Simulation summary

| crystal | system | method | remark | result |
|---|---|---|---|---|
| B substituting for Si at the metastable form of the coincidence interface of C54 TiSi2(001) with N-terminated TiN(111) | 1 solute atom/1.38 nm², supercell matching 7:19 surface cells, rotation θ = 4.2°, ε(TiN) = -3.1%, -3.6%, with a < b < c | GGA-PBEsol | not checked against measurements; an idealized interface, with no sites tried inside the TiN; the clean interface may be only metastable; the solute relaxes over 1 Å off that site | min E_seg vs. substitutional solute in bulk TiSi₂ (E_seg < 0: segregation favored) -1.24 eV |
| Ru substituting for Si at the coherent interface of C54 TiSi2(001) with O-terminated α-quartz SiO2(0001) | substituting on the most open Si site, one solute atom per 0.59 nm², matched at 1:1 surface cells, rotated by 0.1°, SiO2 strained by -2.9% and -3.4%, with a the shortest axis and c the longest | r²SCAN | not checked against measurements; an idealized interface, with no sites tried inside the SiO2 | ΔE_seg from a substitutional site in bulk TiSi₂ (negative = attractive) -1.22 eV |
| substitutional Ru_Si at the coincidence-site interface of C54-structure TiSi₂(001) with bcc-Ta(110) | substituting for Si 1.5 Å from the interface plane, one solute atom per 1.18 nm², matched at 6:15 surface cells, rotated by 10.7°, Ta strained by 1.6% and 0.2%, with a the shortest axis and c the longest | r²SCAN | not checked against measurements; an idealized interface, with no sites tried inside the Ta | ΔE_seg from a substitutional site in bulk TiSi₂ (negative = attractive) -1.57 eV |